Q: What does PBEsol+U give for VP2O7 (P2_1, #4)?
A: The computed band gap is 1.53 eV.

Task: estimate the HSE result for Li2SbPO6 (R-3, #148).
Answer: computed band gap 3.91 eV